Simulation summary

PBEsol predicts that HfSnGeSi3N8 (space group Pm) (remark: doubtful) has a hole conductivity effective mass (directional harmonic mean) of 1.388 m0. r2SCAN+D3(BJ) predicts that a 2D slab of Ga2SeS (space group Cm, no. 8) (layer number N = 1) (remark: doubtful) has a hole conductivity effective mass (directional harmonic mean) of 3.196 m0. GFN1-xTB (tight binding) gives a 2D slab of Mo2S3Se a hole conductivity effective mass (directional harmonic mean) of 1.346 m0. LDA gives matlockite-type BaFCl (space group P4/nmm, no. 129) a hole conductivity effective mass (directional harmonic mean) of 1.354 m0. LAK predicts that Ag4Al3GaO8 (space group R-3m) has a hole conductivity effective mass (directional harmonic mean) of 0.835 m0. PBE predicts that Ag4AlGa3Se4Te4 (space group C2, no. 5) has a hole conductivity effective mass (directional harmonic mean) of 0.160 m0. PBEsol+D3 gives Al5InAs5P (space group Cm, no. 8) a hole conductivity effective mass (directional harmonic mean) of 0.227 m0. PBE gives Li9BiSb2 (space group Immm, no. 71) a hole conductivity effective mass (directional harmonic mean) of 0.241 m0 and a formation energy referenced to the Fm-3m phases of Li3Sb and Li3Bi of 1.112 meV/atom. PBE+D3(BJ) predicts that Sb2S3 (space group R-3m, no. 166) (remark: doubtful: the gap is so narrow that the bands may be inverted) has a hole conductivity effective mass (directional harmonic mean) of 0.258 m0. PBE+D3 predicts that Bi2Sb2TeS5 (space group Cm, no. 8) has a hole conductivity effective mass (directional harmonic mean) of 0.402 m0. r2SCAN+D3(BJ) gives a sheet of orthorhombic SiP2 (space group Pbam) (2 layers) a hole conductivity effective mass (directional harmonic mean) of 1.225 m0. r2SCAN+D4 predicts that Zn4Cd4S4Se3Te (space group Pm, no. 6) has a hole conductivity effective mass (directional harmonic mean) of 0.328 m0 and a formation energy referenced to the Pm phases of Cd8S4Se3Te and Zn8S4Se3Te of 17.79 meV/atom. PBEsol gives ScTaO4 (space group Cmc2_1, no. 36) (remark: doubtful) a hole conductivity effective mass (directional harmonic mean) of 1.452 m0. PBE+D3 gives Bi2Sb2Se3Te3 (space group Cm, no. 8) a hole conductivity effective mass (directional harmonic mean) of 0.416 m0. PBE gives CuCrAsBr (space group R3m) (remark: doubtful) a hole conductivity effective mass (directional harmonic mean) of 1.734 m0. PBEsol gives BaSr2Si6N2O12 (space group P-3, no. 147) a hole conductivity effective mass (directional harmonic mean) of 2.092 m0 and a formation energy referenced to the P-3 phases of Ba3Si6N2O12 and Sr3Si6N2O12 of 2.685 meV/atom. LDA gives a sheet of In2TeSe (space group Pmn21) (1 layer) (remark: doubtful) a hole conductivity effective mass (directional harmonic mean) of 4.112 m0. WC gives GaAl3B2As4P2 (space group Cm) (remark: doubtful: the gap is so narrow that the bands may be inverted) a hole conductivity effective mass (directional harmonic mean) of 0.247 m0. r2SCAN+D3(BJ)-ATM gives ScInN2 (space group P3m1) (remark: doubtful) a hole conductivity effective mass (directional harmonic mean) of 0.586 m0. WC predicts that HgInGaTe4 (space group I-4, no. 82) has a hole conductivity effective mass (directional harmonic mean) of 0.108 m0, a G_VRH of 16.42 GPa, a Hill Young's modulus E_H of 41.82 GPa, a frequency of the highest optical mode at Γ in the computed cell of 219.9 cm⁻¹, a ν_H of 0.273 and a polycrystalline longitudinal sound velocity of 2.852 km s⁻¹. PBE predicts that 2H-CdI2 has a hole conductivity effective mass (directional harmonic mean) of 0.674 m0. PBE gives MgCdGe2O6 (space group R3, no. 146) a hole conductivity effective mass (directional harmonic mean) of 2.206 m0. PBEsol gives Ba3SrSn4O8 (space group P1, no. 1) a hole conductivity effective mass (directional harmonic mean) of 0.840 m0 and a formation energy referenced to the P21/c phases of BaSnO2 and SrSnO2 of 5.388 meV/atom. PBE predicts that AlIn2GaO6 (space group R3) (remark: doubtful) has a hole conductivity effective mass (directional harmonic mean) of 2.014 m0.